Computed values

gaseous Si(vinyl)F⁻, doublet, anion of: fluoro(vinyl)silicon by ωB97X-D3(BJ) → Si(center)–C(ligand) distance 1.859 Å, d(Si–F) 1.694 Å, carbon–silicon–fluorine angle 100 degrees
second transition state in the aqueous cleavage of the Si-C bond of SiF3-CH2CH2SiH3 (a cluster model of SiC or SiCO) by water, 3 further explicit waters, in pure water, associative path; at this point: Si-C breaks and 3 H transfers by B3LYP-D4/C-PCM → d(Si–C) for the bond to the leaving group 2.057 Å, modulus of the imaginary frequency ω_i 1233 cm-1
gas-phase reaction Si(CH3)3(NHSi(CH3)3) + Si(CH3)(OSiH3)3 → Si(CH3)4 + Si(CH3)3(NHSi(OSiH3)3), second reactant: a molecular model of a methyl; surface modeled: a low-k organosilicate by ωB97X-D3(BJ) → distance between the newly bonded Si and C atoms in the first product 1.88 Å, Si–C Mayer bond order in the first product (new bond) 1.12, Hirshfeld atomic charge of silicon in product 1 0.39 e, d(Si–N) of the new bond in the second product 1.69 Å, MBO of the newly formed Si–N bond in product 2 1.25, Hirshfeld net atomic charge on the silicon atom at the site of reaction in the second product 0.58 e
intermediate of the Si(NH2)3-CH2SiH3 + F⁻ reaction (Si–C cleavage, aqueous, SiCN cluster model), 3 further explicit waters, etchant at 1 mol/L, associative path; at this point: adduct by B3LYP-D4/C-PCM → d(Si–C) for the bond to the leaving group 1.907 Å, Si–F bond distance (new bond) 1.807 Å, angle between the newly bound group and the leaving group at the reaction center 90 degrees
gaseous SiMe3(SiCl3) by PBE0-D3(BJ) → Si-C bond length (central atom to ligand) 1.870 Å, Si-Si distance (centre to ligand) 2.339 Å, IAO net atomic charge on the central silicon atom 0.89 e, Bader partial charge on the Si centre 2.65 e
gas-phase ligand-exchange intermediate (reactants Ni(CH2CHCH2)2 + SiH2Cl2, products Ni(CH2CHCH2)Cl + SiH2ClCH2CHCH2), singlet, whose only reacting bonds are the old Ni-C and the new Ni-Cl and the new Si-C, off the path by ωB97X-D3(BJ) → d(Si–C) for the bond formed by the reaction 2.35 Å, Mayer bond order (MBO) of the Si–C bond created during the reaction 0.43
first transition state in the aqueous cleavage of the Si-C bond of Si(OH)3-CH(SiH3)2 (a cluster model of SiC or SiCO) by OH⁻, 3 further explicit waters, etchant at 1 mol/L, associative path; at this point: Si-O forms by B3LYP-D4/C-PCM → d(Si–C) for the bond to the leaving group 1.872 Å, modulus of the imaginary frequency ω_i 171 cm-1, length of the forming Si–O bond 2.419 Å, angle between the incoming and leaving groups at the reaction center 84 degrees
the intermediate in the aqueous cleavage of the Si-C bond of Si(OH)3-CH(SiH3)2 (a cluster model of SiC or SiCO) by F⁻, 3 further explicit waters, etchant at 1 mol/L, associative path; at this point: adduct by B3LYP-D4/C-PCM → d(Si–C) for the bond to the leaving group 1.887 Å, Si–F bond distance (new bond) 1.842 Å, angle between the newly bound group and the leaving group at the reaction center 89 degrees
first transition state in the aqueous cleavage of the Si-C bond of SiF3-CH3 (a cluster model of a low-k organosilicate) by acid hydrolysis with H3O⁺, 6 further explicit waters, etchant at 1 mol/L, associative path; at this point: Si-O forms and H transfer by B3LYP-D4/C-PCM → d(Si–C) for the bond to the leaving group 1.852 Å, modulus of the imaginary frequency ω_i 592 cm-1, length of the forming Si–O bond 1.936 Å, angle between the incoming and leaving groups at the reaction center 90 degrees
gaseous Si(CF3)⁻, triplet, anion of: (trifluoromethyl)silicon by ωB97X-D3(BJ) → d(Si–C) 1.997 Å
intermediate in the aqueous oxidation of the Si-C bond of Si(OH)3-CH2SiH3 (a cluster model of SiC or SiCO) by HO2⁻, 3 further explicit waters, etchant at 1 mol/L, multistep oxidation; at this point: adduct by B3LYP-D4/C-PCM → d(Si–C) for the bond to the leaving group 1.886 Å
the transition state of the gas-phase insertion Si(CH3)4 + SiH2 → CH3SiH2Si(CH3)2CH3, singlet path by ωB97X-D3(BJ) → breaking Si–C bond length 2.15 Å, Si-C Mayer bond order (breaking bond) 0.58, r_Si–Si (bond being formed) 2.43 Å, forming-bond Si-Si bond order (Mayer) 0.67, length of the forming Si–C bond 2.20 Å, MBO of the forming Si–C bond 0.59